DFT results

Compound  Symmetry  System  Method  DOS near E$_{F}$ (about ±0.4 eV) [states/eV per atom]
CeCo2Si2  I4/mmm  Y substituting for Ce, 1 in 5  PBEsol  1.163